DFT results

Task: estimate the r2SCAN+SOC result for neutral S on the As site in La₆As₂SeS₃ [C2/m, No. 12] (36 atoms/cell).
Answer: electronic DOS in a window of about ±0.4 eV centered on the Fermi energy 0.478 states/eV per atom

Q: What does r2SCAN meta-GGA give for Ta₈CuAuAlGa [P422, No. 89]?
A: The electronic DOS in a window of about ±0.4 eV centered on the Fermi energy is 0.612 states/eV per atom and the energy of mixing ΔE_mix (reference states: Ta₈CuAuGa₂ and Ta₈CuAuAl₂, both in space group P422) is 10.62 meV/atom.

Task: estimate the DFT (PBEsol) result for Sc₄CdAg [Cmmm, No. 65].
Answer: electronic DOS in a window of about ±0.4 eV centered on the Fermi energy 1.417 states/eV per atom and energy of mixing ΔE_mix (reference states: Sc₂Cd and Sc₂Ag, both in space group I4/mmm) 11.85 meV/atom

Task: estimate the mBEEF result for neutral Au on the Cu site in CuAuSn [F4̄3m, No. 216] (24 atoms/cell).
Answer: electronic DOS in a window of about ±0.4 eV centered on the Fermi energy 0.335 states/eV per atom

Q: What does AM05 give for WC-type tantalum mononitride?
A: The electronic DOS in a window of about ±0.4 eV centered on the Fermi energy is 0.063 states/eV per atom.

Task: estimate the r2SCAN meta-GGA result for VMnGaC [P3̄m1, No. 164].
Answer: electronic DOS in a window of about ±0.4 eV centered on the Fermi energy 0.463 states/eV per atom, DOS spin polarization near E_F -22.68 % and highest spin magnetic moment among all atomic sites 2.522 μB

Task: estimate the HSE06 hybrid DFT result for a neutral La vacancy in La2Ir4GeAs3 [P-4m2] (30-atom cell).
Answer: electronic DOS in a window of about ±0.4 eV centered on the Fermi energy 0.367 states/eV per atom

Q: What does optPBE-vdW give for I incorporated on the Te sublattice in Hf₅Te₄ [I4/m, No. 87] (1 out of 12)?
A: The electronic DOS in a window of about ±0.4 eV centered on the Fermi energy is 0.573 states/eV per atom.

Task: estimate the r2SCAN meta-GGA result for Hf incorporated on the Ti sublattice in Ti₂FePd₉ [P4/mmm, No. 123] (1 out of 8).
Answer: electronic DOS in a window of about ±0.4 eV centered on the Fermi energy 0.457 states/eV per atom, DOS spin polarization near E_F -17.87 %, net spin magnetization integrated over the cell 18.02 μB and highest spin magnetic moment among all atomic sites 3.675 μB

Task: estimate the HISS result for Ba7ZrCa4Au4 [Imm2] (far pair).
Answer: electronic DOS in a window of about ±0.4 eV centered on the Fermi energy 0.805 states/eV per atom

Task: estimate the BEEF-vdW result for Bi substituting for Si (site 5 of 6) in Ti3VSi8 [C2] (1 in 24).
Answer: electronic DOS in a window of about ±0.4 eV centered on the Fermi energy 0.463 states/eV per atom

Q: What does DFT (PBEsol) give for Mn₃FeB₄ [Pc, No. 7]?
A: The electronic DOS in a window of about ±0.4 eV centered on the Fermi energy is 0.655 states/eV per atom, the DOS spin polarization near E_F is 11.07 %, the highest spin magnetic moment among all atomic sites is 1.770 μB and the energy of mixing ΔE_mix (reference states: MnB and FeB, both in space group I41/amd) is -3.921 meV/atom.